Computed values

orthorhombic FeRb$_{2}$I$_{2}$Br$_{2}$ [P2$_{1}$2$_{1}$2] was studied in r2SCAN+U, where its volume equals 49.5 Å³ per atom.
MgAl2Se4 [I-4] was studied in r2SCAN+rVV10, where its formation energy per atom equals -1.15 eV/atom.
orthorhombic CuPtSc [Pnma] was studied in r2SCAN, where its volume equals 16.5 Å³ per atom.
orthorhombic AuYSCl$_{2}$ [Pnma] was studied in r2SCAN, where its calculated E$_{g}$^dir equals 2.39 eV.
Li2TiN2 [P-3m1] was studied in r2SCAN, where its electronic contribution to the dielectric constant from r2SCAN equals 8.75.
Within r2SCAN, orthorhombic EuLaO$_{2}$I$_{2}$ [Pmma] is found to have a largest site-resolved magnetic moment of 6.04 μB and a magnitude of the spin polarization at the Fermi level of 87 %.
monoclinic AlMgNaO$_{3}$ [C2/m] was studied in HSE06, where its calculated E$_{g}$^dir equals 6.55 eV, its density ρ equals 3.64 g cm⁻³ and its energy relative to competing phases equals 90 meV atom⁻¹.
tetragonal Si$_{2}$CN$_{4}$ [P4$_{2}$/m] was studied in r2SCAN, where its density ρ equals 1.60 g cm⁻³, its energy relative to competing phases equals 163 meV atom⁻¹ and its energy of cohesion equals 5.85 eV/atom.
Within r2SCAN (on a learned potential's structures, which DFT didn't relax again where its forces were small, with any size correction from that potential's own relaxations), hexagonal Be$_{2}$Tc [P6$_{3}$/mmc] (ion: Be, by: vacancy, directions: 1) is found to have a Be migration energy E$_{m}$ (vacancy mechanism) of 1.03 eV.
Within HSE06, HfCoAs [F-43m] is found to have a calculated E$_{g}$^dir of 2.35 eV.
Cs2ReI6 [Fm-3m] was studied in PBE, where its density ρ equals 4.88 g cm⁻³, its energy relative to competing phases equals 31 meV atom⁻¹ and its energy of cohesion equals 2.63 eV/atom.
cubic ZnHgCs$_{2}$F$_{6}$ [Fm$\bar{3}$m] was studied in PBEsol, harmonic, where its PBEsol frequency of the lowest zone-center optical mode (imaginary given as negative) equals 74 1/cm, its PBEsol wavenumber of the highest mode at q = 0 with no LO-TO correction equals 438 1/cm, its lowest phonon frequency at cell-doubling q-points (PBEsol, negative if imaginary) equals 55 1/cm, its GGA-PBEsol frequency of the leading phonon instability (negative, 0 if absent) equals 0 1/cm, its maximum phonon frequency (PBEsol) equals 438 1/cm and its centroid of the PBEsol phonon density of states equals 164 1/cm.